Computed values

Q: What does rev-vdW-DF2 give for N2H4(ads) → 2 NH2(ads) on Mo(321) with 6.3 preadsorbed I atoms per nm² (in-plane cell area 1.11 nm²) (remark: this method missed its lab check on clean surfaces' barriers; the barrier may be too high, as the path starts above the reactants' lowest state; any barrier to entering the layer is left out)?
A: The transition-state level on the energy profile, with the gas-phase reactant as zero is -0.68 eV.

Task: estimate the r2SCAN on PBEsol geometries result for randomly placed Ag atoms on Ru sites in Ru [P63/mmc] (3.1 per 100 lattice sites).
Answer: approx. Ru share of PDOS(EF) 99 % and approx. Ag share of PDOS(EF) 1 %

Q: What does HISS + transition-state theory with a kT/h prefactor give for an As• site back-bonded to two Ga and one As, near the interface of Al₂O₃ grown on As-terminated GaAs(001) (1.6 Å into the GaAs from interface 2, the lower As-terminated (001) face of GaAs against Al2O3, total charge 0, reaction: As• + NH3 → As-NH2 + H) (remark: one path at one site in one model; the released atom ends up bonded, not free; an end point may not be fully relaxed; more than one step, with one saddle converged; not checked against measurements)?
A: The log10 kr (s⁻¹, ZPE-corrected, T = 125 °C) is -2.0 and the log10 kr (s⁻¹, ZPE-corrected, T = 400 °C) is 4.3.

Q: What does LAK on r2SCAN geometries give for an O atom (bonded to 1 Ga and 2 Zn at 1.83 to 1.98 Å) in amorphous gallium zinc oxide with an atomic Ga:Zn ratio of 1:1 (quenched sample no. 4, free of defects) (remark: such values missed their lab check; a learned potential made the glass)?
A: The NQCC C_Q for ¹⁷O is 4.54 MHz.

Task: estimate the HSE06 ΔSCF on r2SCAN+rVV10 geometries result for a surface O atom (bonded to 3 Zr, and to Si of the adsorbate; 1.1 Å below the adsorbate-free surface's top heavy atom) beside intact adsorbed SiH2(NEt2)2 on hydroxylated monoclinic ZrO2(-111), with 4.5 bridging OH per nm² (coverage 0.75 per nm²) (remark: its lab check passed, but had no case like this; a bond of the surface opens).
Answer: O 1s core-level binding energy (CLBE, from the surface's pre-adsorption vacuum level, aligned to one measured peak) 535.27 eV and XPS chemical shift of O 1s from the substrate component 0.63 eV

Task: estimate the r2SCAN+rVV10 result for the etch step (*O)3SiF + HF(g) → (*O)2SiF2 + *OH (HF breaking the Si-O back bond, with a neighbouring group of the surface as the proton's relay) on α-quartz SiO2(10-10) with 7.6 vicinal silanols per nm² (1.31 nm² cell).
Answer: final-state length of the newly formed Si–F bond 1.59 angstrom, shorter of the two new O-H bond lengths in the product 0.96 angstrom and length of the new O-H bond in the product, longer of two 0.97 angstrom

Task: estimate the r2SCAN+rVV10//rev-vdW-DF2 result for AlH3(N(CH3)3) adsorbed on Rh(111) precovered with 2.5 Me-amd per nm² (1.57 nm² cell, Me-amd: N,N'-dimethylacetamidinate) (remark: the same calculation in rev-vdW-DF2 missed its lab check on clean surfaces; it may split as it lands; the slab's lower magnetic state isn't used).
Answer: E_ads (negative if bound) -3.80 eV

Task: estimate the r2SCAN on HSE06 geometries result for a pair made of gallium substituting for aluminum and magnesium substituting for aluminum in theta-Al₂O₃ (charge 0, spin 1/2, on the Al site with 4 O at a mean 1.77 Å and the Al site with 6 O at a mean 1.93 Å, about C1 symmetry, nucleus: O with 3 Al at 1.77 to 1.87 Å, 2.65 Å from the atom with the most spin) (remark: HSE06, which gave the structure, may spread the hole too far).
Answer: CQ(¹⁷O) 3.29 MHz and site spin magnetisation (Voronoi-cell integration) 0.061 electrons

Q: What does r2SCAN give for an O atom (bonded to 2 In and 2 Zn; 3.56 Å from the defect) at interstitial H (charge -1; as a hydroxyl; nearest metals Zn at 2.4 Å, Zn at 2.5 Å, Ga at 2.5 Å, In at 2.8 Å and Ga at 3.0 Å) in a-InGaZnO (In:Ga:Zn = 2:1:3) (remark: not checked against measurements; a learned potential made the glass; metals trap two of the electrons, and in HSE06 such forms are almost never as stable as charge +1; includes a lasting rearrangement of the glass; without the cell's charged background, about 0.2 eV higher per unit of positive charge; with the core hole its sign may differ)?
A: The ΔEB(O 1s, initial state) with respect to the pristine-film O average is -0.01 eV and the O 1s binding energy shift in the initial-state approximation, relative to the same atom without the defect is -0.01 eV.

Q: What does HSE06 give for a pair made of silver substituting for zinc and a zinc vacancy in OZn (ground-state configuration in each charge state) (remark: not checked against measurements)?
A: The lowest principal value of the force dipole tensor at defect charge q = 0 (positive when it dilates the crystal) is -1.5 eV, the P2 (q = 0), elastic dipole tensor eigenvalue with P1 ≤ P2 ≤ P3 (positive for expansion) is 6.2 eV and the highest principal component of the elastic dipole tensor, P_max (charge state 0, positive for expansion of the host) is 7.6 eV.

Q: What does LAK on r2SCAN geometries give for a Ga atom (bonded to 5 O; 3.53 Å from the defect) at an O vacancy holding one H (charge -1; as H on metal; the missing O was bonded to 1 In, 1 Ga and 2 Zn; nearest metals Zn at 1.5 Å, Ga at 1.7 Å, Zn at 2.0 Å, In at 2.6 Å and Ga at 3.5 Å) in amorphous In-Ga-Zn oxide (In:Ga:Zn = 1:3:6) (remark: such values missed their lab check; a learned potential made the glass; metals trap two of the electrons, and in HSE06 such forms are almost never as stable as charge +1)?
A: The quadrupole interaction constant C_Q of the ⁷¹Ga nucleus is 25.5 MHz.

Task: estimate the r2SCAN+rVV10 result for trisilylamine adsorbed on hydroxylated monoclinic HfO2(-111), with 2.3 terminal OH, 2.3 bridging OH and 2.3 H2O per nm² (coverage 0.76 per nm², intact).
Answer: minimum N-Hf distance between adsorbate N and surface Hf 2.36 angstrom, minimum H-Hf distance between adsorbate H and surface Hf 2.01 angstrom, minimum Si-O distance between adsorbate Si and surface O 1.81 angstrom, largest Δr(Si–H) upon adsorption 0.201 angstrom and largest Δr(Si–N) upon adsorption 0.156 angstrom

Task: estimate the r2SCAN+rVV10 result for a ZrSe₂-supported ZrSSe layer (S-Zr-Se bottom to top) under the AbC AbC → AbC BcA sliding transition (stacking written from the bottom layer up, anion sites capitalized, lattice mismatch fully accommodated by strain) (remark: not checked against measurements).
Answer: lattice parameter a 3.761 angstrom, biaxial lattice strain on ZrSe₂ -0.80 %, equibiaxial strain of the ZrSSe layer, stacked S-Zr-Se from the bottom 0.75 %, absolute electrostatic potential step across an isolated ZrSSe layer on this lattice 0.086 V, change in the electrostatic potential discontinuity, top-side minus bottom-side vacuum -59.9 mV and 2D switchable OOP polarization (half the absolute change in dipole moment per area) 0.265 pC/m

Q: What does r2SCAN give for Ge migration by the interstitial mechanism in ZrN [Fm-3m]?
A: The q_Bader(Ge) at the transition state is -0.24 e, the transition-state germanium magnetic moment is 0 μB, the saddle-point relaxation volume is 27.5 Å³, the shortest Ge-N interatomic distance at the saddle point is 1.86 angstrom and the shortest Ge-Zr interatomic distance at the saddle point is 2.31 angstrom.

Q: What does PBE0-D3(BJ)/SMD//B3LYP-D4 give for the aqueous cleavage of the Si-N bond of SiF2-NH in the ring SiF2NH(SiH2NH) (a cluster model of silicon nitride) by water (helped by H3PO4) (3 further explicit waters, etchant at 1 mol/L, associative path) (remark: this method missed its lab check; another path, with a much lower barrier, may be taken instead; ωB97M-V's Si-N barriers are far below those from measured etch rates)?
A: The Δ‡G at 25 °C (greatest increase from the reactants or any preceding local minimum) is 52.4 kJ/mol and the log10 of the per-bond transition state theory rate in s⁻¹ at 25 °C in 1 M etchant is 3.6.

Task: estimate the r2SCAN+rVV10 result for one Sr atom on substrate-free monolayer 1H-WS₂ with a W-centred vacancy complex that includes all six S neighbours, three from each face (adsorption site, 74-atom periodic sheet).
Answer: HOMO energy relative to the vacuum level on the atom's side -5.17 eV and lowest unoccupied eigenvalue aligned to the electrostatic vacuum potential on the atom's side -4.80 eV